DFT results

## amorphous SiO2 with 4.1 OH/nm², band of the bend of OH bonded to Si (mixed with the Si-O stretch of OH bonded to Si; one mode per cell) at the reacting site after the step O-H* + (O)2Hf(NEtMe)2* → (O)3Hf(NEtMe)* + HNEtMe (earlier: Hf(NEtMe)4 binds at O-H and loses NEtMe as HNEtMe, then the grafted group loses NEtMe as HNEtMe to another O-H), A_cell = 1.5 nm²
rev-vdW-DF2 results
remark: not checked against measurements; one small patch, and a learned potential made the glass; the product may have lower forms
infrared intensity (per cell, field normal to the surface): 30 km/mol